Simulation summary

| Compound | Symmetry | Case | Theory | Remark | Result |
|---|---|---|---|---|---|
| 4H-carborundum | P6_3mc, No. 186 | B–Mg defect pair (B_Si–Mg_Si), 4H polytype, charge -1, C1 symmetry, local vibrational mode: the 2nd highest of 3, in a phonon gap | PBEsol at r²SCAN's lattice | its lab check passed, but had no case like this; the ground state's spin is unsure | harm. freq. 687 cm^-1 |
| amorphous InGaZnO4 with 6.9 OH/nm² | - | band of the Si-H stretch of SiH2 bonded to N and O (the higher in wavenumber of 2 such; one mode per cell) at the reacting site before the step O-SiH2(NHtBu)* + H2O → O-SiH2(OH)* + tBuNH2 (earlier: SiH2(NHtBu)2 binds at O-H and loses NHtBu as tBuNH2), cell covering 1.2 square nanometres | r²SCAN+rVV10 | one small patch, and a learned potential made the glass | average bond length for the stretching mode 1.477 angstrom; Cartesian interatomic force constant along the bond 16.8 eV/Å² |
| pristine tungsten (110) substrate | - | Ru atom (bonded to 5 C, and to 2 W of the surface) of intact adsorbed tricarbonyl(1,3-cyclohexadiene)ruthenium, adsorbate coverage of 0.88 per nm² | r²SCAN on r²SCAN+rVV10 geometries | partly dissociated, with a bond stretched by over 18% | ground-state QTAIM charge of Ru 0.40 e; QTAIM charge of Ru in the presence of the core hole, including the hole's charge 0.04 e; Bader electron gain ΔN of the adsorbate in response to core ionization (overestimates the transferred charge) 1.02 |
| dissociation of SiH3N(C(CH3)(NCH(CH3)2))(CH(CH3)2)* into SiH2N(C(CH3)(NCH(CH3)2))(CH(CH3)2)* and H* on the Si-terminated NiSi2(111) surface | - | - | r²SCAN+rVV10//rev-vdW-DF2 | the same calculation in rev-vdW-DF2 missed its lab check; a lower, chelated state may have been missed | barrier height from the adsorbed reactant to the transition state 0.66 eV |
| amorphous Ga2O3 | - | Ga atom (neighbours O at 1.89, 1.92, 1.93 and 2.17 Å; H at 1.59 Å; nearest metal Ga at 2.93 Å; 1.59 Å from the defect) at an O vacancy holding one H (charge -1; as H on metal; the missing O was bonded to 3 Ga; nearest metals Ga at 1.4 Å, Ga at 1.5 Å, Ga at 2.6 Å, Ga at 2.8 Å and Ga at 3.4 Å) | r²SCAN ΔSCF | not checked against measurements; a learned potential made the glass; the structure isn't a minimum in HSE06; metals trap two of the electrons; without the cell's charged background, about 0.2 eV higher per unit of positive charge | Ga 2p core-level binding energy shift relative to the Ga average in the defect-free film -0.25 eV |
| interstitial W in amorphous Si2N2O | - | charge q = +3, EF − E_VBM = Eg/2, mean of the per-cell minimum-energy sites | DFT-r2SCAN | not checked against measurements; a learned potential made the glass; the guest binds to a flaw of the glass in some cells | formation energy in the W-rich limit (bulk W reference) 7.26 eV; incorporation energy relative to an isolated W atom -0.67 eV |
| gas-phase dissociative electron attachment e⁻ + TaCl4(Me-amd) → TaCl3(Me-amd)⁻ + Cl | - | Me-amd: N,N'-dimethylacetamidinato | B2GP-PLYP-D3(BJ)//ωB97X-D3(BJ) | not checked against measurements; a ground state's spin is unsure | 0 K thermochemical threshold energy 2.98 eV |
| aqueous conversion of [AsO(C2O4)(OH)]²⁻ (distorted seesaw, singlet, ligand bound by 2 carboxyl O) to [AsO(C2O4)(OH)]²⁻ (trigonal pyramidal, singlet, ligand bound by 1 carboxyl O) | - | ligand, in any protonation state: oxalate | ωB97M-V/SMD//B3LYP-D4 with no outer waters | not checked against measurements | change in standard Gibbs free energy at 25 °C 4.4 kJ/mol |
| reaction Ni(CH2CHCH2)(Cp)* → Ni(CH2CHCH)(Cp)* + H* on Ni/Si-terminated NiSi(111) precovered with 3.5 CH3 per nm² | - | 1.16 nm² of surface per periodic cell | r²SCAN+rVV10//rev-vdW-DF2 | the same calculation in rev-vdW-DF2 missed its lab check on clean surfaces' barriers; the layer rearranges into a higher form than its reference, and a lower one may exist; DFT didn't follow the whole path | apparent activation energy relative to the gas-phase reactant -0.30 eV |
| w-aluminium nitride | - | Pd at the Al position, net magnetization 1 μB (q = -2), 0 μB (q = -3) | HISS | this method missed its lab check | (3-/2-) CTL above the VBM 5.15 eV; (3-/2-) CTL below the CBM 1.47 eV |
| h-BN | P63/mmc | O on N's site next to O on N's site, at the measured lattice, charge -1, C1 symmetry | DFT-r2SCAN | - | ⟨d(O–B)⟩ (2 neighbors, defect O with the smaller minimum O–B distance) 1.378 angstrom; avg. O–B separation (2 B neighbours, O of the defect more distant from its closest B) 1.409 angstrom; total magnetic moment (spin contribution) 1 μB |
| bare Au(111) | - | ordered monolayer of the sulfonic acid C18H38O3S (R-SO3H → RSO3* + ½ H2, R = octadecyl), 3.43 molecules per nm², 1 per cell | optB88-vdW on rev-vdW-DF2 geometries | not checked against measurements; without the herringbone reconstruction | grafting energy per molecule from the vapour onto the ungrafted surface (favourable when negative) -2.22 eV |
| amorphous 1:1:4 indium-gallium-zinc oxide | - | O atom (neighbours Zn at 1.96 Å (which has 4 O), Zn at 2.00 Å (4 O), In at 2.13 Å (5 O), In at 2.19 Å (5 O)), sample 5, generated by quenching, no defect introduced, smeared by 1 eV, energy axis anchored to the peak position measured for ZnO | r²SCAN with a full core hole | not checked against measurements; a learned potential made the glass | O K-edge σ_abs at peak 1 of 3 0.82 Mb; O K-edge absorption cross section at the 2nd of 3 peaks 0.91 Mb; O K-edge absorption cross section at the 3rd of 3 peaks 0.32 Mb |
| zirconium boride (ZrB2) | P6/mmm, No. 191 | vacancy-mediated migration of Ir, Zr sublattice, paired with V_Zr, rich limits at the elemental references or the onset of spontaneous vacancy formation, other compounds not considered | PBEsol on r²SCAN geometries | the same calculation in r2SCAN missed its lab check; may not be converged with the cell's size; diffusion in real samples may be far faster | activation energy for diffusion including vacancy formation in the zirconium-rich limit 9.97 eV; activation energy for diffusion including vacancy formation in the boron-rich limit 6.72 eV |
| wurtzite zinc monoxide | - | Ga–vacancy defect pair (Ga_Zn–Vac_O), net magnetization 1 μB (q = +2), 0 μB (q = +1) | r²SCAN + one-dimensional multiphonon theory with HSE06 coupling | one charge is never the lowest (negative U); the pair isn't bound at some charges; one charge would lose its carrier to a band; such values missed their lab check badly, and real capture can be far faster | hole capture cross-section σp at 300 K via direct multiphonon emission, defect charge q = +1 before capture 6.7e-24 cm² |
| H2O2/HF oxidation of the Ge-H bond in the SiGe cluster model Ge(SiH3)3-H, in water | - | one-step oxidation by 1 molar preassociated etchant with 3 added explicit waters | ωB97M-V/SMD//B3LYP-D4 | this method missed its lab check; probably too high, as this functional overestimates saddles with a long O-O bond | free-energy barrier relative to infinitely separated reactants, Ge-O forms, H-O forms, Ge-H breaks, O-O breaks, H transfer, 25 °C 146.5 kJ/mol |